Simulation summary

At the hybrid DFT (HSE06) level, a tin–aluminum defect pair (Sn(Hf)–Al(Hf)) in monoclinic HfO2 (P21/c) (charge 0, spin 1/2, about C1 symmetry, nucleus: O with 1 Al at 2.11 Å, 1 Hf at 2.28 Å and 1 Sn at 2.28 Å, with the most spin) (remark: a lower, rearranged state exists) shows a ¹⁷O A-tensor eigenvalue of smallest magnitude of 79.3 MHz, a ¹⁷O principal hyperfine coupling constant (middle by magnitude) of 80.2 MHz, an oxygen-17 hyperfine interaction tensor eigenvalue farthest from zero of -307 MHz and a core contribution to the ¹⁷O Fermi contact term of 111 MHz.
At the hybrid DFT (HSE06) level, a magnesium–magnesium defect pair (Mg(Al)–Mg(Al)) in theta-Al2O3 (C2/m) (charge 0, spin 1, on the Al site with 6 O at a mean 1.93 Å and the Al site with 6 O at a mean 1.93 Å, about Ci symmetry, nucleus: O with 2 Al at 1.75 to 1.92 Å and 2 Mg at 2.01 to 2.06 Å, 2.83 Å from the atom with the most spin, mean of 2 alike) shows a ¹⁷O A-tensor eigenvalue of smallest magnitude of 1.18 MHz, a ¹⁷O principal hyperfine coupling constant (middle by magnitude) of 1.27 MHz, an oxygen-17 hyperfine interaction tensor eigenvalue farthest from zero of -7.20 MHz and a core contribution to the ¹⁷O Fermi contact term of 2.21 MHz.
According to hybrid DFT (HSE06), a tantalum–lanthanum defect pair (Ta(Zr)–La(Zr)) in monoclinic O2Zr (P21/c) (charge -1, spin 1/2, about C1 symmetry, nucleus: O with 3 Zr at 2.09 to 2.36 Å, 1 Ta at 2.23 Å and 1 O at 2.39 Å, 2.23 Å from the atom with the most spin) has a ¹⁷O A-tensor eigenvalue of smallest magnitude of 2.61 MHz, a ¹⁷O principal hyperfine coupling constant (middle by magnitude) of 4.55 MHz, an oxygen-17 hyperfine interaction tensor eigenvalue farthest from zero of -6.28 MHz and a core contribution to the ¹⁷O Fermi contact term of 1.05 MHz.